Computed values

Mg at the Hf position adjacent to Nb at the Hf position in monoclinic HfO2 in P21/c (charge -2, spin 1/2, about C1 symmetry, nucleus: Nb with 7 O at 1.92 to 2.31 Å, part of the defect and with the most spin) was studied in HSE06 hybrid DFT (remark: transition-metal guests' couplings missed their lab check; the orbital term is left out, and may be large), where its anisotropic hyperfine constant b of ⁹³Nb (A∥ = a + 2b) equals 111 MHz.
Within rev-vdW-DF2, an ordered monolayer of the carboxylic acid C9H18O2 (R-COOH → RCOO* + ½ H2, R = octyl) on clean (001) surface of tetragonal, β-Mo2N-structured W2N (3.64 molecules per nm², 2 per cell) (remark: not checked against measurements; the uncoated surface has a lower, rebuilt form) is found to have a ΔE_rxn per molecule (vs uncoated surface + gas, negative if favourable) of -3.31 eV and a SAM formation energy per area vs the unfunctionalized surface and gas-phase precursor (favorable when negative) of -12.1 eV/nm².
an orthorhombic (Pca2_1) ZrO2(111) ferroelectric capacitor with Ru(0001) electrodes at zero bias (6 cation planes thick, hcp Ru strained to fit the film, abrupt single-domain model, polarization counted from cubic fluorite, with 1/2 N added for each outermost cation at its top interface, polarized away from the top interface) was studied in PBEsol with a finer k-mesh on r2SCAN+rVV10 geometries (remark: the same calculation in HSE06 missed its lab check), where its electron Schottky barrier height with polarization pointing away from the interface equals 1.64 eV, its n-type SBH (polarization into the interface) equals 1.60 eV, its p-type Schottky barrier with polarisation pointing away from the interface equals 2.17 eV and its hole Schottky barrier height with polarization pointing toward the interface equals 2.21 eV.
the loss of one H atom from adsorbed H2O2 to the Rh(111) surface, leaving OOH* and H*, at a PF3 precoverage of 3.0 per nm² (1.01 nm² cell) was studied in harmonic transition-state theory on optB88-vdW//rev-vdW-DF2 (remark: the same calculation in rev-vdW-DF2 missed its lab check on clean surfaces' barriers; any barrier to entering the layer is left out; only an estimate, as no saddle converged; further bonds break past the saddle), where its log10 of the unblocked reaction probability per gas-surface encounter at 300 °C (no blocking by the layer) equals -0.5.
Within ωB97M-V/SMD//B3LYP-D4, H3PO4-induced Si–N bond scission at the Si(NH2)2-NH unit of the silicon nitride model ring Si(NH2)2NH(SiH2NH)3 in water (3 further explicit waters, etchant at 1 mol/L, associative path) (remark: this method missed its lab check) is found to have a relative Gibbs energy of the pre-reactive complex (25 °C, separated reactants as zero) of -13.1 kJ/mol, a Gibbs energy of activation Δ‡G for TS1 measured from the isolated reactants (formation of the Si-O bond, 25 °C) of 18.9 kJ/mol, a relative Gibbs energy of intermediate 1 (adduct, 25 °C, separated reactants = 0) of -28.3 kJ/mol, a G(TS2) − G(separated reactants) for H transfer at 25 °C of -27.7 kJ/mol, a relative Gibbs energy of the adduct INT2 (25 °C, separated reactants as zero) of -38.0 kJ/mol and a ΔG‡ for Si-N bond cleavage via TS3 measured from the separated reactants at 25 °C of -20.1 kJ/mol.
Cl at the O position adjacent to Y at the Zr position in m-ZrO2 (charge +1, spin 1/2, on the O site with 3 Zr at a mean 2.09 Å, about C1 symmetry, nucleus: Y with 6 O at 2.17 to 2.36 Å and 1 Cl at 2.74 Å, part of the defect, 3.76 Å from the atom with the most spin) was studied in HSE06 hybrid DFT (remark: this charge is never the stable one; the isotropic part lacks core polarization), where its ⁸⁹Y hyperfine A-tensor eigenvalue of smallest magnitude equals 0.22 MHz, its ⁸⁹Y hyperfine A-tensor eigenvalue of second-largest magnitude equals 0.34 MHz and its ⁸⁹Y hyperfine A-tensor eigenvalue of largest magnitude equals 0.41 MHz.
Within r2SCAN with semicore states, an In atom (bonded to 6 O at 2.13 to 2.34 Å) in amorphous In-Ga-Zn oxide (In:Ga:Zn = 3:2:1) (defect-free, quenched sample 7) (remark: such values missed their lab check, which had only other elements; a learned potential made the glass; the sign means little, as η is near 1) is found to have a C_Q(¹¹⁵In) of -84 MHz.
Within r2SCAN + Landauer transport, the (32-51) twin grain boundary in hcp zirconium (remark: this method missed its lab check) is found to have an area-specific resistance of 2.14 fΩ m², a mean electron reflection probability of 51.1 % and an areal Landauer conductance of 0.2387 ×10¹⁵ S/m².
Within TASK, an O vacancy near the interface of amorphous La2O3 on amorphous SiO2 (4.9 Å into the amorphous La2O3 from interface 2, at a site bonded to 4 La) (remark: one site in one model; shallow levels aren't counted; the defect moves or rebonds away from this site; a lower structure may be missing) is found to have a stable charge state at the VBM of amorphous La2O3 of 2 e and a thermodynamically stable charge state for E_F at the a-La2O3 CBM of 0.00 e.
Within LAK on r2SCAN geometries, an O atom (bonded to 1 Ga and 3 Zn; 3.72 Å from the defect) at interstitial H (charge -1; as a hydroxyl; nearest metals Zn at 2.5 Å, Ga at 2.5 Å, Zn at 2.6 Å, Zn at 2.7 Å and Zn at 3.0 Å) in amorphous ternary oxide containing gallium and zinc in a mole ratio of 1 to 2 (remark: such values missed their lab check; a learned potential made the glass; metals trap two of the electrons, and in HSE06 such forms are almost never as stable as charge +1; includes a lasting rearrangement of the glass) is found to have an electric quadrupole coupling constant C_Q of the O-17 nucleus of 1.88 MHz.
Within HSE06+D3(BJ)//r2SCAN+rVV10, a 2-atom In cluster on monolayer 1T-HfS2 (unreacted with the surface) (remark: the same calculation in r2SCAN+rVV10 missed its lab check; the program warned about an electronic state) is found to have a heaped or upright form energy, taken relative to the flat-lying form of 1.34 eV.
Within PBEsol on HSE06 geometries, vanadium at the Mg position in MgO (charge 0, spin 3/2, about Oh symmetry, nucleus: V with 6 O at 2.14 Å, part of the defect and with the most spin) is found to have a spin-up minus spin-down electron count in the atom's Voronoi cell of 2.585 electrons.
A free-standing (0001) slab, 1.3 nm thick, of hexagonal TaN in P-6m2 (9 atomic layers, both faces Ta-terminated, with 6.7 N atoms/nm² adsorbed in an ordered layer on the top face) was studied in r2SCAN meta-GGA (remark: not checked against measurements; for the clean film: magnetic here, unlike the bulk, perhaps spuriously; for the clean film: not relaxed again in its lowest spin state), where its nitrogen adsorption energy ΔE_ads per adatom (referenced to ½ N2, negative if favorable, without zero-point correction) equals -2.58 eV.
Within ωB97M-V//r2SCAN+rVV10, the reaction ZrI* + F* + SiI4(g) → ZrI2* + SiFI3(g) at the added Zr atom (originally bonded to 6 F) on β-ZrF4(100) with one added ZrF4 unit (1.54 nm² cell) (remark: not checked against measurements) is found to have a reaction energy of ligand uptake of -0.16 eV.
an O vacancy near the interface of SiO2 on Si0.75Ge0.25(001) strained to Si (0.9 Å into the Si0.75Ge0.25 from interface 1, total charge 0, reaction: among the atoms of Si-Si + NH3, a step that breaks N-H and forms Si-H) was studied in HSE06 hybrid DFT (remark: one path at one site in one model; not checked against measurements), where its ΔE = E_final − E_initial equals -0.34 eV.
a zero-bias junction of w-Al0.75Y0.25N(0001) with Hf-terminated HfN(111) on both sides (8 cation planes thick, ordered alloy with zigzag chains of the rarer cation, rock-salt HfN strained to fit the film, abrupt single-domain model, planes counted from the interface that the polarization points away from) was studied in r2SCAN+rVV10 (remark: not checked against measurements), where its DOS at the Fermi level in cation layer 7 equals 0.0083 per eV per cation and its DOS at the Fermi level in cation layer 8 equals 0.062 per eV per cation.
Within TASK on r2SCAN geometries, InSb (F-43m) with Zn replacing 1.56% of the In atoms (2.3×10²⁰ cm⁻³) (periodic array of neutral dopants, at the undoped r2SCAN+rVV10 lattice, no spin-orbit coupling) (remark: not checked against measurements) is found to have a free-hole count per dopant of 1.
Y at the Zr position adjacent to an interstitial H atom in ordered Hf0.5Zr0.5O2 in Pc (polar orthorhombic phase, Hf and Zr in alternate (001) planes, charge -1, spin 1/2, about C1 symmetry, nucleus: Zr with 7 O at 2.04 to 2.31 Å, 3.55 Å from the atom with the most spin) was studied in HSE06 hybrid DFT (remark: hardly checked against measurements for such a metal; this charge is never the stable one; much of the isotropic part may be the PAW potential's error; the isotropic part is numerically unsure by about 3 MHz; the orbital term is left out, and may be large; the isotropic part lacks core polarization), where its ⁹¹Zr Fermi contact term A_iso equals -10.5 MHz.
the splitting of the B(OH)2-OSi(OH)3 cluster (borosilicate glass model) at its B-O linkage by F⁻ in aqueous medium (no further explicit waters, etchant at 1 mol/L, associative path) was studied in DLPNO-CCSD(T)/CBS//B3LYP-D4 plus ωB97M-V/SMD solvation (remark: this method missed its lab check; with so few waters the separated reactants lie too high, so the etchant seems too reactive), where its relative Gibbs energy of the pre-reactive complex (25 °C, separated reactants as zero) equals -63.3 kJ/mol, its Gibbs energy of activation Δ‡G for TS1 measured from the isolated reactants (formation of the B-F bond, 25 °C) equals -26.9 kJ/mol, its relative Gibbs energy of the intermediate adduct (25 °C, separated reactants taken as zero) equals -73.1 kJ/mol, its ΔG of TS2 vs. separated reactants (B–O cleavage, 25 °C) equals 9.9 kJ/mol and its ΔG of the product complex vs. separated reactants (25 °C) equals -36.0 kJ/mol.
Within r2SCAN meta-GGA, Si diffusion along the Rh(111)/O-terminated α-quartz SiO2(0001) coincidence interface (matched at 13:4 surface cells, rotated by 13.9°, SiO2 strained by -1.5% and -1.5%) (remark: this method missed its lab check; an idealized interface; metastable, as the host can rebuild around the defect) is found to have an energy of interstitial or interstitialcy Si above the most favourable Si configuration there of 1.45 eV.
Within r2SCAN meta-GGA, Ag at the Zn position adjacent to the O vacancy in ZnO (net spin 0 μB at charge +1 and 1 μB at charge 0) (remark: one charge is never the lowest (negative U)) is found to have a mass-weighted structural difference ΔQ = (Σ m_i ΔR_i²)^½ between charge states +1 and 0 of 5.35 amu^½ Å and a maximum atomic displacement between charge states +1 and 0 of 0.36 Å.
Within HSE06 ΔSCF on r2SCAN+rVV10 geometries, a C atom (bonded to 3 H and N; one of 4 alike) of intact adsorbed W(NtBu)2(NMe2)2 on bare β-Si3N4(0001) (coverage 0.67 per nm²) (remark: not checked against measurements; the surface is metastable, as it has a lower form; partly dissociated, with a bond stretched by over 18%) is found to have a C 1s core-level shift relative to C bonded to 3 H and N in gas-phase W(NtBu)2(NMe2)2 of 0.17 eV.
Within r2SCAN meta-GGA, vacancy-compensated Be-doped ZrO2 in the antipolar Pbca structure, 3.12% Be on cation sites, 1.56% V_O on O sites (clamped to the polar phase's (001) plane at +2% biaxial strain, in its own lowest orientation, one quasi-random Zr31BeO63 cell) (remark: not checked against measurements) is found to have a total energy relative to the ferroelectric orthorhombic (Pca2_1) film of -10.8 meV per formula unit.
An In atom (bonded to 4 O at 2.03 to 2.21 Å) in amorphous 1:1:2 indium-gallium-zinc oxide (defect-free, quenched sample 8) was studied in LAK on r2SCAN geometries (remark: such values missed their lab check, which had only other elements; a learned potential made the glass), where its C_Q(¹¹⁵In) equals -370 MHz.
an O vacancy in amorphous In-Ge oxide (In:Ge = 5:1) (mean over 4 sites with 3 In around the O site) was studied in HSE06 hybrid DFT (remark: a learned potential made the glass; not checked against measurements; the RPA puts such levels lower in energy; some of its traps are shallow in r2SCAN, and may ionise in a larger cell; leaves out sites that trap nothing; at some sites another trap is over 1 eV lower), where its (2+/0) transition level below the conduction band equals -0.44 eV and its E_C − ε(+2/0) after any downhill hop in each charge state equals -0.74 eV.
Within r2SCAN+rVV10, Rh at the As position in α-As2Te3 in C2/m (on the 4i site with 6 Te neighbours at a mean 2.87 Å) is found to have a Q_Bader(Rh), q = 0 of -0.10 e.
Within r2SCAN with semicore states, an O atom (bonded to 4 Zn at 2.00 to 2.15 Å) in amorphous ternary oxide containing indium and zinc in a mole ratio of 1 to 3 (defect-free, quenched sample 7) (remark: such values missed their lab check; a learned potential made the glass) is found to have an electric quadrupole coupling constant C_Q of the O-17 nucleus of -1.89 MHz.
Within r2SCAN+rVV10, a neutral Sb atom on Si's site in clean strained Si(001)-(2×1), ε_∥ = +3.0% (2.51 nm² cell) (remark: a bare dimer is flat rather than buckled in some state; on this stretched face a flat dimer may be lower; the reference has a trapped carrier, so it depends on that one's depth) is found to have a mean Sb–host bond distance with Sb in the 2nd atomic layer of 2.62 Å, a mean Sb–host bond distance at a third-layer site between the dimer rows of 2.63 Å, a mean Sb–host bond length at a layer-4 site between the dimer rows of 2.62 Å, a mean Sb–host bond length at a layer-4 site under a dimer row of 2.60 Å, a mean distance from antimony in the sixth atomic layer to its bonded host neighbours of 2.59 Å and a mean Sb–host bond length in the ninth atomic layer of 2.59 Å.
Dissolved Al in HfC in Fm-3m (rich limits set by the pure elements or spontaneous vacancies, ignoring other compounds) was studied in RPBE on r2SCAN geometries (remark: not checked against measurements), where its Q_int (equilibrium, Hf-rich, from the most stable site) equals 5.23 eV and its Q_int (equilibrium, C-rich, from the most stable site) equals 6.35 eV.
Ga_Ir substitutional defect in amorphous Ir45Ta55 (mean over sites) was studied in r2SCAN meta-GGA (remark: a learned potential made the glass), where its net Bader charge of Ga equals 0.03 e, its V_Bader(Ga) equals 13.6 Å3, its m_Ga equals 0 μ_B and its first-neighbour distance of the Ga atom equals 2.54 Å.
Within RPBE//rev-vdW-DF2, SiIOCH3* decomposition to CH3O* and SiI* over the Si-terminated (210) facet of HfSi (lattice parameters ordered b < c < a) is found to have an activation barrier relative to the adsorbed reactant of 0.50 eV.
An O atom (in C8H24N4O3Ta; bonded to 2 O) of the adsorbed product of the step O-Ta(NMe2)4* + O3 → O-Ta(NMe2)3(NMeCH2-OOOH)* (earlier: Ta(NMe2)5 binds at O-H and loses NMe2 as HNMe2) on α-cristobalite SiO2(101) with 4.9 single silanols per nm² (coverage 0.61 per nm²) was studied in r2SCAN ΔSCF on r2SCAN+rVV10 geometries (remark: its lab check passed, but had no case like this; the product may have lower forms; less sure, as electrons probably drifted into a level that the hole pulls down), where its O 1s core-level binding energy (CLBE, from the surface's pre-adsorption vacuum level, aligned to one measured peak) equals 539.87 eV, its binding energy offset of the oxygen 1s photoemission peak from the substrate's own peak equals 1.90 eV and its final-state (screening) contribution to the O 1s binding energy shift from the substrate line equals -1.23 eV.